DFT results

Formula & Symmetry & lab value & Functional & Result \\
\hline
Ta2W & I4/mmm & - & the Boltzmann equation for a metal (on r2SCAN's electron-phonon coupling, with PBEsol's spin-orbit correction) & mean free path of electrons at 300 K in r2SCAN, with any correction for spin-orbit coupling 6.7 nm; phonon-limited resistivity at 300 K in r2SCAN, with any correction for spin-orbit coupling 11.89 μΩ cm; resistivity at 300 K of a square wire 8 nm wide in r2SCAN, with any correction for spin-orbit coupling 17.8 μΩ cm; Drude lifetime of the electrons at 300 K in r2SCAN, with any correction for spin-orbit coupling 8.9 fs; ratio of the highest to the lowest resistivity by direction in r2SCAN, with any correction for spin-orbit coupling 1.60; phonon-limited resistivity at 300 K along the best direction in r2SCAN, with any correction for spin-orbit coupling 10.40 μΩ cm \\
tetragonal ScNb$_{4}$C$_{4}$ & I4/m, No. 87 & - & phonons alone in r2SCAN, at 300 K & mean free path of electrons at 300 K in r2SCAN, with any correction for spin-orbit coupling 14.7 nm; phonon-limited resistivity at 300 K in r2SCAN, with any correction for spin-orbit coupling 14.86 μΩ cm \\
tetragonal Li$_{3}$Cd & I4/mmm, No. 139 & - & phonons alone in r2SCAN, at 300 K & mean free path of electrons at 300 K in r2SCAN, with any correction for spin-orbit coupling 9.1 nm; phonon-limited resistivity at 300 K in r2SCAN, with any correction for spin-orbit coupling 11.70 μΩ cm \\
hexagonal ScHf$_{3}$ & P6$_{3}$/mmc, No. 194 & - & the Boltzmann equation for a metal (on r2SCAN's electron-phonon coupling, with PBEsol's spin-orbit correction) & mean free path of electrons at 300 K in r2SCAN, with any correction for spin-orbit coupling 5.0 nm; phonon-limited resistivity at 300 K in r2SCAN, with any correction for spin-orbit coupling 47.50 μΩ cm; resistivity at 300 K of a square wire 8 nm wide in r2SCAN, with any correction for spin-orbit coupling 53.3 μΩ cm; Drude lifetime of the electrons at 300 K in r2SCAN, with any correction for spin-orbit coupling 11.0 fs; ratio of the highest to the lowest resistivity by direction in r2SCAN, with any correction for spin-orbit coupling 1.02; phonon-limited resistivity at 300 K along the best direction in r2SCAN, with any correction for spin-orbit coupling 47.12 μΩ cm \\
trigonal Sn$_{2}$S$_{3}$ & P-3m1, No. 164 & - & the Boltzmann equation for a metal (on r2SCAN's electron-phonon coupling, with PBEsol's spin-orbit correction) & mean free path of electrons at 300 K in r2SCAN, with any correction for spin-orbit coupling 4.9 nm; phonon-limited resistivity at 300 K in r2SCAN, with any correction for spin-orbit coupling 173.26 μΩ cm; resistivity at 300 K of a square wire 8 nm wide in r2SCAN, with any correction for spin-orbit coupling 188.9 μΩ cm; Drude lifetime of the electrons at 300 K in r2SCAN, with any correction for spin-orbit coupling 8.7 fs; ratio of the highest to the lowest resistivity by direction 3.15; phonon-limited resistivity at 300 K along the best direction 133.82 μΩ cm \\
monoclinic Hf$_{2}$Ti$_{3}$C$_{4}$ & C2/m, No. 12 & - & the Boltzmann equation for a metal (on r2SCAN's electron-phonon coupling, with PBEsol's spin-orbit correction) & mean free path of electrons at 300 K in r2SCAN, with any correction for spin-orbit coupling 11.6 nm; phonon-limited resistivity at 300 K in r2SCAN, with any correction for spin-orbit coupling 18.61 μΩ cm; resistivity at 300 K of a square wire 8 nm wide in r2SCAN, with any correction for spin-orbit coupling 31.6 μΩ cm; Drude lifetime of the electrons at 300 K 21.54 fs; ratio of the highest to the lowest resistivity by direction in r2SCAN, with any correction for spin-orbit coupling 2.45; phonon-limited resistivity at 300 K along the best direction in r2SCAN, with any correction for spin-orbit coupling 14.01 μΩ cm \\
tetragonal Nb$_{5}$Si$_{3}$ & I4/mcm, No. 140 & resistivity = 40 μΩ cm & phonons alone in r2SCAN, at 300 K & mean free path of electrons at 300 K in r2SCAN, with any correction for spin-orbit coupling 7.4 nm; phonon-limited resistivity at 300 K 25.41 μΩ cm \\
rhombohedral YZrN$_{2}$ & R-3m, No. 166 & - & phonons alone in r2SCAN, at 300 K & mean free path of electrons at 300 K in r2SCAN, with any correction for spin-orbit coupling 9.0 nm; phonon-limited resistivity at 300 K in r2SCAN, with any correction for spin-orbit coupling 13.77 μΩ cm \\
orthorhombic Sc$_{2}$Al$_{3}$ & Fdd2, No. 43 & - & phonons alone in r2SCAN, at 300 K & mean free path of electrons at 300 K in r2SCAN, with any correction for spin-orbit coupling 4.2 nm; phonon-limited resistivity at 300 K in r2SCAN, with any correction for spin-orbit coupling 42.13 μΩ cm \\
tetragonal ZrTa$_{3}$C$_{4}$ & I4/mmm, No. 139 & - & the Boltzmann equation for a metal (on r2SCAN's electron-phonon coupling, with PBEsol's spin-orbit correction) & mean free path of electrons at 300 K in r2SCAN, with any correction for spin-orbit coupling 4.1 nm; phonon-limited resistivity at 300 K 22.73 μΩ cm; resistivity at 300 K of a square wire 8 nm wide in r2SCAN, with any correction for spin-orbit coupling 27.4 μΩ cm; Drude lifetime of the electrons at 300 K in r2SCAN, with any correction for spin-orbit coupling 4.4 fs; ratio of the highest to the lowest resistivity by direction in r2SCAN, with any correction for spin-orbit coupling 1.11; phonon-limited resistivity at 300 K along the best direction in r2SCAN, with any correction for spin-orbit coupling 21.95 μΩ cm \\
Sc2AsS & R-3m & - & phonons alone in r2SCAN, at 300 K & mean free path of electrons at 300 K in r2SCAN, with any correction for spin-orbit coupling 8.0 nm; phonon-limited resistivity at 300 K in r2SCAN, with any correction for spin-orbit coupling 18.29 μΩ cm \\
monoclinic Mg$_{2}$Zr & C2/m, No. 12 & - & phonons alone in r2SCAN, at 300 K & mean free path of electrons at 300 K in r2SCAN, with any correction for spin-orbit coupling 5.6 nm; phonon-limited resistivity at 300 K 36.76 μΩ cm \\
hexagonal YMgPd & P-62m, No. 189 & - & phonons alone in r2SCAN, at 300 K & mean free path of electrons at 300 K in r2SCAN, with any correction for spin-orbit coupling 4.1 nm; phonon-limited resistivity at 300 K in r2SCAN, with any correction for spin-orbit coupling 57.38 μΩ cm \\
hR24-WB3 & R-3m & - & the Boltzmann equation for a metal (on r2SCAN's electron-phonon coupling, with PBEsol's spin-orbit correction) & mean free path of electrons at 300 K in r2SCAN, with any correction for spin-orbit coupling 21.7 nm; phonon-limited resistivity at 300 K 18.09 μΩ cm; resistivity at 300 K of a square wire 8 nm wide in r2SCAN, with any correction for spin-orbit coupling 54.1 μΩ cm; Drude lifetime of the electrons at 300 K in r2SCAN, with any correction for spin-orbit coupling 33.1 fs; ratio of the highest to the lowest resistivity by direction in r2SCAN, with any correction for spin-orbit coupling 1.23; phonon-limited resistivity at 300 K along the best direction in r2SCAN, with any correction for spin-orbit coupling 15.87 μΩ cm \\
ZrCuGe & Pnma & - & phonons alone in r2SCAN, at 300 K & mean free path of electrons at 300 K in r2SCAN, with any correction for spin-orbit coupling 6.0 nm; phonon-limited resistivity at 300 K in r2SCAN, with any correction for spin-orbit coupling 34.34 μΩ cm \\
monoclinic ZrNi$_{3}$Zn$_{9}$ & C2/m, No. 12 & - & phonons alone in r2SCAN, at 300 K & mean free path of electrons at 300 K in r2SCAN, with any correction for spin-orbit coupling 6.5 nm; phonon-limited resistivity at 300 K in r2SCAN, with any correction for spin-orbit coupling 28.28 μΩ cm \\
monoclinic YC & C2/m, No. 12 & - & phonons alone in r2SCAN, at 300 K & mean free path of electrons at 300 K in r2SCAN, with any correction for spin-orbit coupling 3.6 nm; phonon-limited resistivity at 300 K in r2SCAN, with any correction for spin-orbit coupling 60.22 μΩ cm \\
SbTeSe4 & P2/m & - & the Boltzmann equation for a metal (on r2SCAN's electron-phonon coupling, with PBEsol's spin-orbit correction) & mean free path of electrons at 300 K in r2SCAN, with any correction for spin-orbit coupling 1.8 nm; phonon-limited resistivity at 300 K in r2SCAN, with any correction for spin-orbit coupling 212.06 μΩ cm; resistivity at 300 K of a square wire 8 nm wide in r2SCAN, with any correction for spin-orbit coupling 218.3 μΩ cm; Drude lifetime of the electrons at 300 K in r2SCAN, with any correction for spin-orbit coupling 4.0 fs; ratio of the highest to the lowest resistivity by direction 1.59; phonon-limited resistivity at 300 K along the best direction 184.99 μΩ cm \\
cubic Ti$_{3}$NiAl$_{2}$N & Fd-3m, No. 227 & - & phonons alone in r2SCAN, at 300 K & mean free path of electrons at 300 K in r2SCAN, with any correction for spin-orbit coupling 6.4 nm; phonon-limited resistivity at 300 K in r2SCAN, with any correction for spin-orbit coupling 69.31 μΩ cm \\
Ho3Cu2Ga4 & P3m1 & - & phonons alone in r2SCAN, at 300 K & mean free path of electrons at 300 K in r2SCAN, with any correction for spin-orbit coupling 6.8 nm; phonon-limited resistivity at 300 K in r2SCAN, with any correction for spin-orbit coupling 56.36 μΩ cm \\
orthorhombic BiCuSe & Pmn2$_{1}$, No. 31 & - & the Boltzmann equation for a metal (on r2SCAN's electron-phonon coupling, with PBEsol's spin-orbit correction) & mean free path of electrons at 300 K in r2SCAN, with any correction for spin-orbit coupling 4.0 nm; phonon-limited resistivity at 300 K in r2SCAN, with any correction for spin-orbit coupling 72.35 μΩ cm; resistivity at 300 K of a square wire 8 nm wide in r2SCAN, with any correction for spin-orbit coupling 74.0 μΩ cm; Drude lifetime of the electrons at 300 K in r2SCAN, with any correction for spin-orbit coupling 6.1 fs; ratio of the highest to the lowest resistivity by direction 2.41; phonon-limited resistivity at 300 K along the best direction 57.86 μΩ cm \\
LiOsGe4 & I4/mcm & - & the Boltzmann equation for a metal (on r2SCAN's electron-phonon coupling, with PBEsol's spin-orbit correction) & mean free path of electrons at 300 K in r2SCAN, with any correction for spin-orbit coupling 3.9 nm; phonon-limited resistivity at 300 K 62.31 μΩ cm; resistivity at 300 K of a square wire 8 nm wide in r2SCAN, with any correction for spin-orbit coupling 36.6 μΩ cm; Drude lifetime of the electrons at 300 K in r2SCAN, with any correction for spin-orbit coupling 6.0 fs; ratio of the highest to the lowest resistivity by direction in r2SCAN, with any correction for spin-orbit coupling 4.18; phonon-limited resistivity at 300 K along the best direction in r2SCAN, with any correction for spin-orbit coupling 30.70 μΩ cm \\
Zr3N2 & R-3c & - & phonons alone in r2SCAN, at 300 K & mean free path of electrons at 300 K in r2SCAN, with any correction for spin-orbit coupling 5.1 nm; phonon-limited resistivity at 300 K in r2SCAN, with any correction for spin-orbit coupling 44.72 μΩ cm \\
tetragonal Sr$_{2}$ZnAl$_{7}$ & P-4m2, No. 115 & - & phonons alone in r2SCAN, at 300 K & mean free path of electrons at 300 K in r2SCAN, with any correction for spin-orbit coupling 14.0 nm; phonon-limited resistivity at 300 K 18.33 μΩ cm \\
orthorhombic TiNb$_{4}$Mo$_{3}$ & Pmmm, No. 47 & - & phonons alone in r2SCAN, at 300 K & mean free path of electrons at 300 K in r2SCAN, with any correction for spin-orbit coupling 5.1 nm; phonon-limited resistivity at 300 K 18.92 μΩ cm \\
MnP-type PdSi & - & - & phonons alone in r2SCAN, at 300 K & mean free path of electrons at 300 K in r2SCAN, with any correction for spin-orbit coupling 9.6 nm; phonon-limited resistivity at 300 K in r2SCAN, with any correction for spin-orbit coupling 14.95 μΩ cm \\
orthorhombic SrCa$_{2}$Ga$_{2}$Si$_{2}$ & Immm, No. 71 & - & phonons alone in r2SCAN, at 300 K & mean free path of electrons at 300 K in r2SCAN, with any correction for spin-orbit coupling 8.6 nm; phonon-limited resistivity at 300 K in r2SCAN, with any correction for spin-orbit coupling 45.59 μΩ cm \\
tetragonal Hf$_{3}$Tc$_{2}$In & P4/mmm, No. 123 & - & the Boltzmann equation for a metal (on r2SCAN's electron-phonon coupling, with PBEsol's spin-orbit correction) & mean free path of electrons at 300 K in r2SCAN, with any correction for spin-orbit coupling 9.2 nm; phonon-limited resistivity at 300 K in r2SCAN, with any correction for spin-orbit coupling 24.79 μΩ cm; resistivity at 300 K of a square wire 8 nm wide in r2SCAN, with any correction for spin-orbit coupling 39.1 μΩ cm; Drude lifetime of the electrons at 300 K in r2SCAN, with any correction for spin-orbit coupling 14.6 fs; ratio of the highest to the lowest resistivity by direction 2.83; phonon-limited resistivity at 300 K along the best direction 19.45 μΩ cm \\
orthorhombic Y$_{2}$Pt & Pnma, No. 62 & - & the Boltzmann equation for a metal (on r2SCAN's electron-phonon coupling, with PBEsol's spin-orbit correction) & mean free path of electrons at 300 K in r2SCAN, with any correction for spin-orbit coupling 2.3 nm; phonon-limited resistivity at 300 K in r2SCAN, with any correction for spin-orbit coupling 120.17 μΩ cm; resistivity at 300 K of a square wire 8 nm wide in r2SCAN, with any correction for spin-orbit coupling 86.0 μΩ cm; Drude lifetime of the electrons at 300 K 9.1 fs; ratio of the highest to the lowest resistivity by direction in r2SCAN, with any correction for spin-orbit coupling 3.38; phonon-limited resistivity at 300 K along the best direction in r2SCAN, with any correction for spin-orbit coupling 72.37 μΩ cm \\
MoPd3 & R-3m & - & phonons alone in r2SCAN, at 300 K & mean free path of electrons at 300 K in r2SCAN, with any correction for spin-orbit coupling 5.7 nm; phonon-limited resistivity at 300 K 15.90 μΩ cm \\
hexagonal CaPtP & P-6m2, No. 187 & - & the Boltzmann equation for a metal (on r2SCAN's electron-phonon coupling, with PBEsol's spin-orbit correction) & mean free path of electrons at 300 K in r2SCAN, with any correction for spin-orbit coupling 5.6 nm; phonon-limited resistivity at 300 K in r2SCAN, with any correction for spin-orbit coupling 23.88 μΩ cm; resistivity at 300 K of a square wire 8 nm wide in r2SCAN, with any correction for spin-orbit coupling 24.6 μΩ cm; Drude lifetime of the electrons at 300 K in r2SCAN, with any correction for spin-orbit coupling 6.8 fs; ratio of the highest to the lowest resistivity by direction 8.25; phonon-limited resistivity at 300 K along the best direction 16.88 μΩ cm \\
Mo3Si4 & I4/mmm & - & phonons alone in r2SCAN, at 300 K & mean free path of electrons at 300 K in r2SCAN, with any correction for spin-orbit coupling 10.4 nm; phonon-limited resistivity at 300 K 37.53 μΩ cm \\